Calculated properties

formula; symmetry; system; theory; remark; result
gaseous WCl5⁺; -; singlet, cation of: tungsten pentachloride; ωB97X-D3(BJ); -; "shortest centre–ligand W–Cl bond distance 2.192 angstrom; maximum W–Cl distance (central atom to ligand) 2.232 angstrom; smallest chlorine–tungsten–chlorine angle 90 deg; maximum Cl–W–Cl valence angle 180 deg"
amorphous HfO₂ with 6.7 OH/nm²; -; reaction PH2(tBu) → PH(tBu)* + H* (PH2(tBu) = (tert-butyl)phosphine), 1.19 nm² supercell; rev-vdW-DF2//r2SCAN+rVV10; "not checked against measurements; one patch of a glass that a learned potential made"; reaction energy to the adsorbed products, relative to the separated reactants 0.84 eV
methyl-terminated OSG (SiCOH) with Me/Si ≈ 0.33 (Si₃₀C₁₀O₅₅H₃₀ cell); -; one N2 molecule, lowest-energy interstitial site of one cell, centre 2.64 Å from the nearest pristine host atom, shortest contact with the host N···H 2.83 Å, static configuration; r2SCAN+rVV10; the glass is a bond-switching model; "QTAIM charge of the molecule 0.00 e; bond length of the molecule 1.112 angstrom; greatest distance moved by any atom of the glass 0.21 angstrom; strain energy stored in the glass 0.01 eV"
amorphous ZrO₂ film on amorphous Al₂O₃; -; "Al atom (bonded to 5 O at 1.83 to 1.95 Å; 4.4 Å from the defect's centre; 1.0 Å into the amorphous Al2O3 from the interface) at interstitial H (charge +1; 2.2 Å into the amorphous Al2O3 from the interface) in a stack"; PBEsol ΔSCF on HSE06 geometries; "atoms' shifts narrowly missed their lab check; one small model of the interface; includes a wider rearrangement of the stack; the frozen core made Al's shifts 12% off in test molecules"; "Al 2p core-level shift with respect to the mean binding energy in the interior of a-Al₂O₃ without the defect 0.34 eV; initial-state component of the Al 2p binding-energy shift, referenced to the average peak position inside the pristine a-Al₂O₃ 0.64 eV; core-hole relaxation contribution to the Al 2p chemical shift vs. the defect-free a-Al₂O₃ interior average -0.30 eV"
aqueous cleavage of the Si-O bond of Si(OH)2-O in the ring Si(OH)2O(SiH2O)4 (a cluster model of SiO2) by F⁻; -; 3 additional explicit water molecules, 1 M etchant, associative mechanism; r2SCAN-D4/SMD//B3LYP-D4; this method missed its lab check; "relative Gibbs energy of the pre-reactive complex (25 °C, separated reactants as zero) -0.3 kJ/mol; activation free energy from the separated reactants to the first transition state (Si–F bond formation) at 25 °C 15.9 kJ/mol; ΔG_IM relative to the sum of the isolated reactants (adduct intermediate, T = 25 °C) 11.4 kJ/mol; G(TS2) − G(separated reactants) for the Si–O bond-breaking step at 25 °C 45.9 kJ/mol; relative free energy of the product complex (PC) at 25 °C, with the sum of the isolated reactants set to zero 13.8 kJ/mol"
AbbA BccB-stacked parallel InSe bilayer; -; biaxial strain of +1%, stacking sequence read from the bottom up, capital letters denote anions; HSE06 on r2SCAN+rVV10 geometries; not checked against measurements; interlayer electrostatic potential difference (top minus bottom, averaged over each layer's atoms) 4.9 mV
Mg at the Σ13 (510)[001] symmetric tilt grain boundary in fcc Cu; -; replacing copper 2.2 Å from the grain-boundary plane, one solute atom for every 0.98 nm²; DFT (r2SCAN); this method missed its lab check; segregation energy relative to a substitutional site in bulk Cu (negative = favorable segregation) -0.19 eV
pristine (110) facet of Mo; -; ordered monolayer of the phosphonic acid C10H6F17O3P (R-PO(OH)2 → RPO3H* + ½ H2, R = 1H,1H,2H,2H-perfluorodecyl); r2SCAN+rVV10 on rev-vdW-DF2 geometries; "not checked against measurements; a small difference, which magnifies errors"; "energy change per molecule added on taking the packing density from 2.38 to 2.86 per nm² (negative if energy is released) -4.2 eV; energy change per molecule added on taking the packing density from 2.86 to 3.58 per nm² (negative if energy is released) -3.8 eV"
reduced-density amorphous InGaZnO₄ (ρ = 4.75 g cm⁻³); -; "O atom (bonded to 2 In, 1 Ga and 1 Zn; 2.84 Å from the defect) at an O vacancy holding two H (charge 0; as two H on metals; the missing O was bonded to 1 In and 3 Zn; nearest metals Zn at 1.9 Å, In at 2.0 Å, Zn at 2.1 Å, Zn at 2.9 Å and Zn at 3.1 Å)"; LAK on r2SCAN geometries; "such values missed their lab check; a learned potential made the glass"; ¹⁷O quadrupole coupling constant (C_Q) 3.22 MHz
the aqueous conversion of [Ge(C2H5O2)(OH)3] (tetrahedral, singlet, ligand bound by 1 alcohol O, protonated at alcohol O) to [Ge(C2H5O2)(OH)3(H2O)] (trigonal bipyramidal, singlet, ligand bound by 1 alcohol O, protonated at alcohol O); -; "balanced by liquid water; ligand, in any protonation state: ethylene glycol"; ωB97M-V/SMD//B3LYP-D4 with 12 explicit outer waters and a learned potential's vibrations; "not checked against measurements; unsure by about 10 kJ/mol"; standard-state Gibbs free energy change (25 °C) 11.0 kJ/mol
ionization equilibrium [FeF(H₂O)₅]⁺ ⇌ H⁺ + [FeF(OH)(H₂O)₄] in aqueous media; -; -; ωB97M-V/C-PCM//B3LYP-D4 with no outer waters and a literature proton hydration energy; the same calculation in ωB97M-V/SMD missed its lab check; dissociation constant (pKa, 25 °C) 8.9
Gd-doped m-HfO₂ (P21/c), 6.25 cat% Gd, with 1.56% compensating O vacancies; -; on a (001) polar-phase template at 0% epitaxial strain, in its own energetically favored orientation, one Hf₃₀Gd₂O₆₃ quasirandom configuration; DFT (r2SCAN); not checked against measurements; "mean strain-clamped static permittivity, electronic plus ionic 17.5; static κ normal to the film at fixed strain, long axis out-of-plane, 2-fold axis in-plane 15.1; mean electronic dielectric constant 4.51; minimum principal value of the static relative permittivity tensor at fixed strain 14.7; middle principal static relative permittivity at fixed strain 18.7; highest principal static k value at fixed strain 19.1"
boron nitride; F4̄3m; point defect La_B; DD-RSH-CAM; -; "maximum stable charge state 2 e; lowest value of q among the stable charge states 0.00 e"
zinc monoxide; -; point defect As_Zn, net charge +3 per defect, number density 1 x 10^20/cm^3, scattering by free charge carriers excluded; r2SCAN + T-matrix and Boltzmann transport; "this method missed its lab check on dopants that give free carriers; the defect's scattering is probably a little low"; "defect contribution to the mean phonon scattering rate at 1.5 THz 4.7 ns⁻¹; defect contribution to the mean phonon scattering rate at 2 THz 27 ns⁻¹; defect contribution to the mean phonon scattering rate at 3 THz 120 ns⁻¹; defect contribution to the mean phonon scattering rate at 4 THz 100 ns⁻¹"
amorphous indium-gallium oxide (1:5 In:Ga); -; "Ga atom (neighbours O at 1.88, 1.88 and 1.90 Å; H at 1.53 Å; nearest metal Ga at 2.93 Å; 1.53 Å from the defect) at interstitial H (charge -1; as H on metal; nearest metals Ga at 1.5 Å, Ga at 2.8 Å, Ga at 3.1 Å, Ga at 3.3 Å and In at 3.4 Å)"; HSE06 ΔSCF on r2SCAN geometries; "not checked against measurements; a learned potential made the glass; usually not the lowest form at this charge; without the cell's charged background, about 0.2 eV higher per unit of positive charge"; XPS chemical shift ΔE_b of the Ga 2p level relative to its mean in the defect-free film -0.68 eV
monoclinic (P21/c) ZrO2 with Ti on 6.25% of the cation sites; -; clamped to the polar phase's (001) plane at -3% biaxial strain, in its own lowest orientation, one quasi-random Zr30Ti2O64 cell; r2SCAN+rVV10; -; "Q_Bader(Ti), mean 2.35 e; Q_Bader(Zr), mean 2.67 e; Q_Bader(O), mean -1.33 e"
otherwise H-terminated Si(110); -; reaction I* + H* → HI(g) (recombinative desorption) at two top atoms that surface each other across a trough (Si-I and Si-H), 1.25 nm² surface cell; HSE06-D3(BJ)//r2SCAN+rVV10; not checked against measurements; overall reaction energy, products separated 3.32 eV
H-covered Ge(111); -; reaction SiH3(g) + H* → SiH4(g) (abstraction by a radical) at a surface Ge atom, 1.25 nm² cell; rev-vdW-DF2//r2SCAN+rVV10; "r2SCAN+rVV10 missed its lab check on barriers; its electronic state is in doubt; no saddle was found; the barrier from the intact adsorbed state is unknown"; overall energy barrier including desorption (largest rise from any state to a later one) 0.15 eV
the gas-phase reaction Al(N(CH3)2)2(MeCp) → Al(N(CH3)2)(MeCp) + N(CH3)2; -; -; CCSD(T)//PBE0-D3(BJ); not checked against measurements; 298 K enthalpy of reaction 356.6 kJ/mol
clean (0001) surface of the β polymorph of Si₃N₄; -; "band of the antisymmetric deformation of CH3 bonded to N (the lower in wavenumber of 2 such; one mode per cell) at the reacting site after the step Hf(NEtMe)4 → Hf(NEtMe)3* + NEtMe*, cell area 1.5 nm²"; r2SCAN+rVV10; "not checked against measurements; the product may have lower forms"; IR intensity per cell with the field normal to the surface 1.0 km/mol
gas-phase reaction Mg(NEt2)2 + NH3 → Mg(NH2)(NEt2) + HNEt2; -; -; transition-state theory on r2SCAN-D4//PBE0-D3(BJ); "not checked against measurements; the saddle lies below the separated products; the reactants first form a complex; the barrier from the reactants' complex may be much higher"; common logarithm of the pseudo-unimolecular rate constant in s⁻¹ at 400 °C with the co-reactant at 100 Pa 6.4
amorphous multicomponent oxide with In, Ga and Zn cations in a mole ratio of 4:1:1; -; "Ga atom (neighbours O at 1.89, 1.93, 1.94 and 2.05 Å; H at 1.63 Å; nearest metal Zn at 3.18 Å; 1.63 Å from the defect) at an O vacancy holding one H (charge -1; as H on metal; the missing O was bonded to 2 In and 2 Ga; nearest metals Ga at 1.8 Å, Ga at 2.2 Å, In at 2.3 Å, In at 2.3 Å and Ga at 3.4 Å)"; LAK ΔSCF on r2SCAN geometries; "not checked against measurements; a learned potential made the glass; the structure isn't a minimum in HSE06; it may ionize in a larger cell; metals trap two of the electrons, and in HSE06 such forms are almost never as stable as charge +1; without the cell's charged background, about 0.2 eV higher per unit of positive charge"; XPS chemical shift ΔE_b of the Ga 2p level relative to its mean in the defect-free film -0.05 eV
Ru2Si; Pnma; Cl on Ru's site, the 4c Ru site whose nearest neighbor is Si at 2.44 Å; DFT (PBEsol); not checked against measurements; "ΔE_f relative to the most stable Cl site (Ru-rich limit set by E_f = 0 for a native defect) 1.14 eV; ΔE_f relative to the most stable Cl site (Si-rich limit set by E_f = 0 for a native defect) 0.27 eV; ΔE_f relative to the most stable Cl site (midpoint chemical potentials) 0.27 eV"
amorphous multicomponent oxide with In, Ga and Zn cations in a mole ratio of 3:1:1; -; "O atom (bonded to 2 In and 2 Zn; to 2 In and 1 Zn without the defect; 3.42 Å from the defect) at interstitial H (charge -1; as a hydroxyl; nearest metals Zn at 2.5 Å, Ga at 2.5 Å, Zn at 2.5 Å, In at 2.6 Å and In at 2.8 Å)"; DFT (r2SCAN); "not checked against measurements; a learned potential made the glass; it may ionize in a larger cell; metals trap two of the electrons, and in HSE06 such forms are almost never as stable as charge +1; includes a lasting rearrangement of the glass; without the cell's charged background, about 0.2 eV higher per unit of positive charge; with the core hole its sign may differ"; "O 1s BE shift (initial state only) vs. mean O BE of the defect-free film -0.60 eV; O 1s binding energy shift without final-state effects, relative to the same atom in the absence of the defect -0.42 eV"
gas-phase dissociation BaMe2 → BaMe + CH3; -; -; r2SCAN-D4//ωB97X-D3(BJ); not checked against measurements; bond dissociation energy at 0 K 1.90 eV
gas-phase reaction Fe(cod)(CO)3 → Fe(CO)3 + cod; -; cod: 1,5-cyclooctadiene; a collision-limit estimate on r2SCAN-D4//PBE0-D3(BJ); not checked against measurements; "common logarithm of an upper bound on the high-pressure-limit rate constant in s⁻¹ at 200 °C -3.2; common logarithm of an upper bound on the high-pressure-limit rate constant in s⁻¹ at 300 °C 1.1; common logarithm of an upper bound on the high-pressure-limit rate constant in s⁻¹ at 400 °C 4.1"
gaseous AlMe(NH2)2; -; name: diamido(methyl)aluminium; ωB97M-V//ωB97X-D3(BJ); -; E(cation, optimized) − E(cation, neutral geometry) -0.28 eV
free-standing (010) slab of polar orthorhombic (Pca21) ZrO₂ with 8 cation layers; -; c-axis polarization, substitution of 2 F for one O on both sides of the slab (2 per side, cell area 27 Å²); one-shot HSE06 on r2SCAN+rVV10 orbitals and geometries; "this method missed its lab check; the k-mesh can miss a band edge"; ionisation potential from the bulk valence band maximum averaged over the two faces 8.63 eV
θ-CuAl₂ grain boundary (asymmetric, 90°, planes (7̄ 4̄ 5)/(1 2̄ 1)); -; -; DFT (r2SCAN); -; largest void radius, taken to atomic centers with no atomic radius subtracted 2.24 angstrom
SiMe3(NMe2) adsorbed on Si0.5Ge0.5(100)-(2×1), with one Cl on each dimer atom; -; not dissociated, surface concentration 0.82E14 cm-2; r2SCAN+rVV10; "not checked against measurements; one random arrangement of the alloy"; adsorption energy (negative if bound) -0.49 eV
an isolated pair of neutral Sn and Te atoms; -; lowest electronic state found, classical scattering by the repulsive part of the potential, by centre-of-mass energy; scalar-relativistic ωB97M-V; not checked against measurements; "diffusion cross section at 100 eV 5.64 Å²; diffusion cross section at 300 eV 3.68 Å²; diffusion cross section at 1000 eV 2.10 Å²; diffusion cross section at 3000 eV 1.13 Å²"
amorphous gallium-zinc oxide (1:1 Ga:Zn); -; "Ga atom (with a share of the trapped electrons; neighbours O at 1.82, 1.90 and 1.90 Å; nearest metal Ga at 2.36 Å; 1.72 Å from the defect) at an O vacancy (charge 0; the missing O was bonded to 3 Ga; nearest metals Ga at 1.5 Å, Ga at 1.7 Å, Ga at 2.7 Å, Zn at 3.1 Å and Zn at 3.2 Å)"; r2SCAN ΔSCF; "not checked against measurements; a learned potential made the glass"; XPS chemical shift ΔE_b of the Ga 2p level relative to its mean in the defect-free film -0.58 eV